Simulation summary

Q: What does PBE+D3(BJ) give for a sheet of In3GaSe4 [P21/m] (2 layers)?
A: The cleavage energy is 0.29 J/m².

Q: What does AIREBO (force field) give for a freestanding sheet of 3R graphite (carbon) (4 monolayers) (remark: doubtful: it includes the strain energy of another functional's geometry)?
A: The cleavage energy is 0.31 J/m².